DFT results

HfTiO₄ (Cm, No. 8), nitrogen replacing oxygen (next to 1 Hf and 2 Ti), 12.5% N doping | vdW-DF2 | cell spin magnetic moment 1 μ_B | highest spin magnetic moment among all atomic sites 0.723 μ_B
SrTiO3 (P4/mmm), P substituting for O (site 2 of 2), under +1% of biaxial strain in the (001) plane, 1 in 18 | DFT (PBE) | cell spin magnetic moment 1 μ_B | highest spin magnetic moment among all atomic sites 0.782 μ_B